{"compound": "β-Si3N4(0001) with 6.0 F and 6.0 NH per nm²", "system": "C atom (in C4H12HfO4; bonded to 3 H and O; C-O 1.39 Å; one of 3 alike) of reacted Hf(OMe)4 (turned into C4H12FHfO4 (with F from the slab, on Si)), coverage 0.67 per nm²", "method": "HSE06 ΔSCF on r2SCAN+rVV10 geometries", "remark": "not checked against measurements; other products may be lower", "core-level C 1s binding-energy shift (relative to C bonded to 3 H and O in gaseous Hf(OMe)4) [eV]": -0.62}
{"compound": "clean, unfunctionalized surface of amorphous HfO2", "system": "reaction MoO2Cl2 → MoO2Cl* + Cl* at a full inhibitor layer of butanethiol (bound by BuSH → C4H9S* + H*; 0.8 per nm²), simulation cell cross-section 1.19 nm²", "method": "HSE06-D3(BJ)//r2SCAN+rVV10", "remark": "not checked against measurements; one patch of a glass that a learned potential made", "reaction energy (from the separated reactants to the adsorbed products) [eV]": -2.60}
{"compound": "cubic NiAl", "space_group": "No. 221", "system": "V_Ni–Ar complex", "method": "r2SCAN+rVV10 on rescaled r2SCAN geometries", "remark": "not checked against measurements; the small cell strains the interstitial, raising its energy", "log10 of the vacancies per host atom needed to trap half of the Ar (100 °C)": -59.4, "log10 of the vacancies per host atom needed to trap half of the Ar (400 °C)": -32.8, "log10 of the vacancies per host atom needed to trap half of the Ar (800 °C)": -20.5}
{"compound": "SiMe2(NMe2)2 adsorbed on α-quartz SiO2(0001) with 9.7 geminal silanols per nm²", "system": "adsorbed without dissociation, 0.70/nm²", "method": "r2SCAN+rVV10", "deformation energy of the surface [eV]": 0.69, "deformation energy of the adsorbate [eV]": 0.16, "interaction energy of the deformed adsorbate and surface [eV]": -1.63, "nonlocal dispersion term of the adsorption energy [eV]": -0.37}